DFT results

| compound | space group | case | theory | result |
|---|---|---|---|---|
| tetragonal LuScZnIn | I4/mmm | - | r²SCAN | N(E) within ~0.2 eV of EF 0.619 states/eV per atom |
| tetragonal VTiCN | P4/nmm | - | r²SCAN | N(E) within ~0.2 eV of EF 0.502 states/eV per atom |
| tetragonal ordered Ti0.2Zr0.8 | I4/m | - | HSEsol | N(E) within ~0.2 eV of EF 0.979 states/eV per atom |
| orthorhombic tungsten phosphide | - | - | HSEsol | N(E) within ~0.2 eV of EF 0.288 states/eV per atom |
| tetragonal MnFeZn4 | P4/mmm | under uniaxial strain of +1.6% in the [100] direction, other dimensions fixed | HSE06 | N(E) within ~0.2 eV of EF 0.264 states/eV per atom; DOS spin polarization near EF -21.62 %; largest on-site spin moment 4.242 Bohr magnetons |
| FeB | P-6m2 | +2.25% biaxial strain in the (11-20) plane, other dimensions held | MS-PBEl | N(E) within ~0.2 eV of EF 0.434 states/eV per atom; average vF 3.673 10⁵ m/s; strain energy Es 18.41 meV atom⁻¹; half-trace of the in-plane stress tensor (compression negative) 15.70 GPa |
| orthorhombic TiWCoCu | Pmmm | uniaxial strain ε = -1% along [001] | r²SCAN | N(E) within ~0.2 eV of EF 0.835 states/eV per atom; average vF 3.906 10⁵ m/s |
| CaYNi2As2 | P-3m1 | - | MS1 | N(E) within ~0.2 eV of EF 0.368 states/eV per atom |